compound; symmetry; functional; remark; result
Rb2Li2CaBr6; C2/m, no. 12; r2SCAN+rVV10; -; "electron mass (at 3° from the normal to the ab plane) 0.36 m_e; electron mass (at 3° from a) 0.40 m_e; electron mass (along b) 0.42 m_e"
CaAg3; R-3m, no. 166; DFT (r2SCAN); -; "interband ε2 (3 eV) 1.9; interband ε2 (5 eV) 4.1"
LaSc3Fe; Pm-3m; DFT (r2SCAN); -; "nearest neighbours (Sc–Fe) 2.49 Å; nearest neighbours (La–Sc) 3.52 Å"
CeNiAl; P-62m, no. 189; DFT (r2SCAN); -; "mean Bader basin volume (Ce) 20.2 Å³; mean Bader basin volume (Ni) 20.8 Å³; mean Bader basin volume (Al) 13.7 Å³"
BaTi12S16; Cm, no. 8; DFT (r2SCAN); -; volume 18.3 Å³ per atom
BaYCo2O5; P1, no. 1; r2SCAN+U; -; "theoretical least direct gap slope with log volume 2.35 eV; log moment slope with log volume 0.29; hydrostatic bulk modulus 135 GPa"
BaCa2CuF8; P-1, no. 2; DFT (r2SCAN); -; net moment 0.00 μB per atom
CaGe3; R-3m, no. 166; DFT (r2SCAN); -; "absorption of a small sphere in water (400 to 700 nm) 12 μm²/μm³; absorption of a small sphere in water (700 to 1350 nm) 2.8 μm²/μm³"
VOF2; P1; r2SCAN+U; -; "elastic constant (C24) -24.5 GPa; elastic constant (C25) 0.9 GPa; elastic constant (C26) 5.6 GPa; elastic constant (C34) 1.9 GPa; elastic constant (C35) 3.6 GPa; elastic constant (C36) 2.6 GPa"
Sc2Cu3Ga; Fmmm, no. 69; DFT (r2SCAN); -; "nearest neighbours (Cu–Ga) 2.43 Å; nearest neighbours (Cu–Cu) 2.44 Å; nearest neighbours (Sc–Cu) 2.87 Å"
C15H17N3O4S; P2_1, no. 4; r2SCAN+rVV10; -; "hole mass (along b) 5.1 m_e; hole mass (at 6° from [101]) 20 m_e; hole mass (at 17° from [10−1]) 32 m_e"
DyPdSb; P6_3mc, no. 186; DFT (r2SCAN); -; "absorption of a small sphere in water (400 to 700 nm) 9.1 μm²/μm³; absorption of a small sphere in water (700 to 1350 nm) 3.0 μm²/μm³"
NH4Ti(C2O4)2·2H2O; P6422; r2SCAN+U+rVV10; -; hole mass (in the ab plane) 22 m_e
YScNiRu; F-43m, no. 216; DFT (r2SCAN); -; "electrons per atom (filled shells, Ru 4d) 7.6; band centre from the Fermi level (filled shells, Ru 4d) -1.93 eV"
La5Ir2Sb; I4/mcm, no. 140; DFT (r2SCAN); -; "electrons per atom (filled shells, La 5d) 2.1; band centre from the Fermi level (filled shells, La 5d) -2.13 eV; electrons per atom (filled shells, La 4f) 0.2; band centre from the Fermi level (filled shells, La 4f) -1.84 eV; electrons per atom (filled shells, Ir 5d) 7.9; band centre from the Fermi level (filled shells, Ir 5d) -2.60 eV"
TiFe6Ge; P4/mmm, no. 123; DFT (r2SCAN); -; volume 12.3 Å³ per atom
Zr2TiGa; P4/mmm; DFT (r2SCAN); metallic, and in good metals electrons carry most of the heat; "electronic thermal conductivity by Wiedemann Franz at 300 K (PBEsol) 21 W/(m K); bulk over shear modulus 2.17; longitudinal sound speed 5.08 km/s; transverse sound speed 2.72 km/s; mean sound speed 3.03 km/s; Debye temperature 335 K; minimum lattice thermal conductivity 0.81 W/(m K)"
RuBe2; P6_3/mmc, no. 194; DFT (r2SCAN); -; bulk modulus 211 GPa
CrMnNi2; I4/mmm, no. 139; DFT (r2SCAN); -; "colour CIELAB (L*) 85; colour CIELAB (a*) 0.00; colour CIELAB (b*) 1; colour CIELAB (C*) 1"
Na3LaAc2S6; C2/m, no. 12; r2SCAN+rVV10; -; "electron mass (normal to the ab plane) 0.62 m_e; electron mass (along b) 0.63 m_e; electron mass (along a) 0.63 m_e"
Hf2Ti3Ir; P6_3/mmc, no. 194; DFT (r2SCAN); -; mean spins with what they induce (Ti) 0.30 μB
Ba2Ir3; Cmce, no. 64; DFT (r2SCAN); -; resistivity times mean free path along worst axis 579 ×10⁻¹⁶ Ω m²
LaIn2AlSe6; C2/c; r2SCAN+rVV10 shifted to the HSE06 gap; -; "refractive index at long wavelengths 2.62; electronic permittivity 6.86; refractive index at 589 nm 2.95; birefringence at long wavelengths 0.060; birefringence at 589 nm 0.169; onset of direct absorption at 1 per μm 2.26 eV"
RbYbSb; P4/nmm, no. 129; r2SCAN+rVV10; -; energy of formation -0.92 eV per atom
Cs2Au2ZrTe4; C222, no. 21; hybrid DFT (HSE06); -; "theoretical least direct gap 2.19 eV; theoretical band gap with spin-orbit coupling 1.85 eV; theoretical least direct gap with spin-orbit coupling 2.13 eV"
Ba6Ag5Ge; Immm, no. 71; DFT (r2SCAN); -; "colour CIELAB (L*) 67; colour CIELAB (a*) 1; colour CIELAB (b*) -12; colour CIELAB (C*) 12"
RbNa3Pa4S12; Im-3, no. 204; r2SCAN+rVV10; -; "field gradient's asymmetry (Pa) 0.00; field gradient Vzz (S) 0.44 ×10²¹ V/m²; field gradient's asymmetry (S) 0.41; quadrupole coupling size (S) 0.732 MHz; highest NQR line (S) 0.376 MHz"
La8Ag; I4/mmm; DFT (r2SCAN); -; "electrons per atom (filled shells, La 5d) 2.3; band centre from the Fermi level (filled shells, La 5d) -0.95 eV; electrons per atom (filled shells, La 4f) 0.1; band centre from the Fermi level (filled shells, La 4f) -0.64 eV; electrons per atom (filled shells, Ag 4d) 9.8; band centre from the Fermi level (filled shells, Ag 4d) -4.59 eV"
KCeMo2O8; P-3m1, no. 164; r2SCAN+U; -; "nearest neighbours (Mo–O) 1.72 Å; nearest neighbours (Ce–O) 2.37 Å; nearest neighbours (K–O) 2.87 Å"
KYCuBr5; C2/c, no. 15; r2SCAN+SOC; -; "valence spin splitting 0.00 meV; valence spin splitting coefficient α 0.00 eV Å; conduction spin splitting 0.00 meV; conduction spin splitting coefficient α 0.00 eV Å"
Cs2MgNiBr6; R-3m; r2SCAN+U+rVV10; -; "field gradient Vzz (Mg) -0.032 ×10²¹ V/m²; field gradient's asymmetry (Mg) 0.20; quadrupole coupling size (Mg) 0.152 MHz; highest NQR line (Mg) 0.045 MHz"
Hf5VSi4; P4/m, no. 83; DFT (r2SCAN); -; "mean Bader charge (Hf) 1.23 e; mean Bader charge (V) 0.52 e; mean Bader charge (Si) -1.67 e"